DFT results

| Crystal | Space group | Functional | Shear modulus (VRH average) [GPa] | E<sub>Hill</sub> [GPa] | Voigt-Reuss-Hill Poisson ratio ν<sub>VRH</sub> | Isotropic aggregate V<sub>P</sub> [km s⁻¹] | Transverse sound velocity v<sub>t</sub> of the polycrystalline aggregate [km s⁻¹] | Debye temperature from elastic wave velocities [K] |
|---|---|---|---|---|---|---|---|---|
| ScInN2 | Pmmn | PET-OMat-S+D3(BJ) (machine-learned potential) | 110.0 | 274.4 | 0.247 | 7.091 | 4.109 | 593.6 |